| Compound | Space group | Method | Remark | Energy relative to the composition-weighted average of AuGaTe$_2$ and AuInTe$_2$ in their P1 forms [meV/atom] |
|---|---|---|---|---|
| ordered AuIn$_{0.5}$Ga$_{0.5}$Te$_2$ | P1 | HSE06+D3(BJ) | doubtful: it includes the strain energy of another functional's geometry | -13.95 |